Computed values

Within r²SCAN, Be in dilute solid solution in Zr<sub>2</sub>V<sub>2</sub>C<sub>3</sub> in C2/m, monoclinic is found to have a heat of solution of Be on C's site of 1.84 eV, a heat of solution of Be on C's site at saturation of 2.11 eV and a change of volume by one atom of Be on C's site of 4.1 Å³.

Within r²SCAN, UHfTa<sub>2</sub>C<sub>4</sub> (01-18) in R3m, rhombohedral is found to have an adsorption energy of H by r2SCAN of -0.53 eV.